Calculated properties

At the r²SCAN level, a substitutional Fe impurity at the Rh site ($\mathrm{Fe_{Rh}}$) in tetragonal Mg$_3$TiRh$_4$ (space group P4/mmm) (1 of 16 replaced) shows a density of states within about 0.4 eV of the Fermi level of 0.380 states/eV per atom, a spin polarisation near the Fermi level of -13.50 %, a net spin moment of the cell of 2.733 μB and a largest spin moment on one atom of 2.889 μB. According to PBEsol, a substitutional Mn impurity at the Ni site ($\mathrm{Mn_{Ni}}$) (site 4 of 4) in rhombohedral Pd$_3$Ni$_4$ (space group R3m) (Mn doping level: 6.25%) has a density of states within about 0.4 eV of the Fermi level of 1.432 states/eV per atom, a spin polarisation near the Fermi level of -51.95 %, a net spin moment of the cell of 17.71 μB and a largest spin moment on one atom of 3.470 μB. According to HSE06, a neutral vacant Co site ($\mathrm{Va_{Co}}$) in tetragonal Fe$_2$CoAl$_4$ (space group I4/mmm) (28-site supercell) (remark: doubtful: the average over energy may be far from the value at the Fermi level itself, and can even change the other way) has a density of states within about 0.4 eV of the Fermi level of 0.295 states/eV per atom. According to PBEsol, hexagonal Sc$_2$RuAl$_3$ (space group P6$_3$/mmc) has a density of states within about 0.4 eV of the Fermi level of 0.640 states/eV per atom. At the r2SCAN+D3(BJ) level, HfZrTaSe6 (space group Cm) shows a density of states within about 0.4 eV of the Fermi level of 0.338 states/eV per atom. At the r²SCAN level, D022 TaAl3 (space group I4/mmm) shows a density of states within about 0.4 eV of the Fermi level of 0.156 states/eV per atom. According to HSE06, orthorhombic WNiSi (space group Pnma) has a density of states within about 0.4 eV of the Fermi level of 0.309 states/eV per atom. At the r²SCAN level, trigonal Sr$_3$TaTi$_2$O$_9$ (space group P$\bar{3}$m1) shows a density of states within about 0.4 eV of the Fermi level of 0.204 states/eV per atom. At the r2SCAN+D3(BJ) level, a substitutional O impurity at the S site ($\mathrm{O_{S}}$) in NiAs-type titanium(II) sulfide (1 of 18 replaced) shows a density of states within about 0.4 eV of the Fermi level of 0.585 states/eV per atom. At the r²SCAN level, a substitutional Sb impurity at the Si site ($\mathrm{Sb_{Si}}$) in trigonal Co$_3$Si$_2$ (space group P$\bar{3}$m1) (1 of 12 replaced) shows a density of states within about 0.4 eV of the Fermi level of 0.380 states/eV per atom. According to optB88-vdW, a neutral Ru antisite on the P site ($\mathrm{Ru_{P}}$) in tetragonal YbRu$_2$P$_2$ (space group I4/mmm) (25-site supercell) has a density of states within about 0.4 eV of the Fermi level of 0.563 states/eV per atom. At the MS2 level, HfTiTa2Ge2 (space group I4mm) shows a density of states within about 0.4 eV of the Fermi level of 0.538 states/eV per atom. At the vdW-DF3-opt1 level, a neutral interstitial Cu atom ($\mathrm{Cu_{i}}$) in monoclinic NbWS$_2$Se$_2$ (space group Cm) (24-site supercell) shows a density of states within about 0.4 eV of the Fermi level of 0.382 states/eV per atom. According to mTASK, hexagonal Ni$_6$InSn (space group P$\bar{6}$m2) has a density of states within about 0.4 eV of the Fermi level of 0.942 states/eV per atom. At the PBEsol+SOC level, hexagonal Sc$_2$Fe$_3$Al (space group P6$_3$/mmc) shows a density of states within about 0.4 eV of the Fermi level of 0.925 states/eV per atom, a largest spin moment on one atom of 1.381 μB and a largest orbital moment on one atom, in size of 0.044 μB. According to r²SCAN, V substituting for Pt in FePt2Ni (space group P4/mmm) (1 in 16) (remark: doubtful) has a density of states within about 0.4 eV of the Fermi level of 0.630 states/eV per atom, a spin polarisation near the Fermi level of -54.11 %, a net spin moment of the cell of 36.96 μB and a largest spin moment on one atom of 3.478 μB. At the optB88-vdW level, trigonal VSnS$_3$Te (space group P3m1) shows a density of states within about 0.4 eV of the Fermi level of 0.459 states/eV per atom, a spin polarisation near the Fermi level of 66.93 % and a largest spin moment on one atom of 1.241 μB. At the r2SCAN+rVV10 level, hexagonal Nb$_2$NiAl$_3$ (space group P6$_3$/mmc) (remark: doubtful: the average over energy may be far from the value at the Fermi level itself, and can even change the other way) shows a density of states within about 0.4 eV of the Fermi level of 0.454 states/eV per atom. According to HSE06, Si substituting for O (6-fold site) in T′-La2CuO4 (space group I4/mmm) (1 in 20) (remark: doubtful: the cell's symmetry or starting geometry may have kept it from a lower structure) has a density of states within about 0.4 eV of the Fermi level of 0.112 states/eV per atom. According to PBEsol, a neutral vacant Zn site ($\mathrm{Va_{Zn}}$) (site 1 of 2) in monoclinic SrAg$_6$Zn$_6$ (space group C2/m) (26-site supercell) has a density of states within about 0.4 eV of the Fermi level of 0.338 states/eV per atom. At the LDA level, a neutral Pd vacancy in BaPd4BiP2 (space group P4/mmm) (32-atom cell) shows a density of states within about 0.4 eV of the Fermi level of 0.560 states/eV per atom. According to HSE06, a substitutional Pb impurity at the Mg site ($\mathrm{Pb_{Mg}}$) in tetragonal Mg$_2$TiSn (space group P4/mmm) (1 of 16 replaced) has a density of states within about 0.4 eV of the Fermi level of 0.456 states/eV per atom. According to PBEsol, a neutral vacant Sr site ($\mathrm{Va_{Sr}}$) (7-fold site) in monoclinic Sr$_2$PtI (space group P2$_1$/m) (32-site supercell) has a density of states within about 0.4 eV of the Fermi level of 0.360 states/eV per atom. According to MS0, rhombohedral ZrTa$_2$Ir$_2$Ga$_2$ (space group R$\bar{3}$m) has a density of states within about 0.4 eV of the Fermi level of 0.374 states/eV per atom.